CsKAgInCl6 (No. 216) by LDA (remark: doubtful) -> directional harmonic mean hole mass ⟨1/m_h*⟩⁻¹ 0.557 mₑ